DFT results

## Mn2NbSi [Fm-3m], double counting: fixed, bands: pbesol, kelvin: 600
PBEsol+DMFT at 600 K with a fixed double counting, paramagnetic results
paramagnet's gap by DMFT: 0.0 eV
mass enhancement by DMFT: 1.80
electronic heat capacity coefficient γ by DMFT, per formula unit: 20.8 mJ/(mol K²)
paramagnet's largest lasting local moment along one axis by DMFT: 0.70 μB
largest instantaneous local moment along one axis by DMFT: 2.08 μB